Calculated properties

crystal; space group; system; theory; result
Hf1 O4 Si1; P2_1; Al(Si) (site 1 of 2), 1 out of 4; DFT-PBEsol; "lattice constant a 8.079 Å; unit-cell edge length b 8.141 Å; c 8.024 Å; mean distance between the dopant and its 4 nearest neighbours 1.749 Å; lattice volume change on a per-atom basis 5.634 %"
B4 Pb1 Si1 V10; I422; -; DFT-PBEsol; average volume per atom 11.7 A^3/atom